Simulation summary

- Ge₃C(11-20) surface (P-6m2), 5.4 Å film: PBEsol (remark: doubtful) N(E) within ~0.2 eV of EF 0.274 states/eV per atom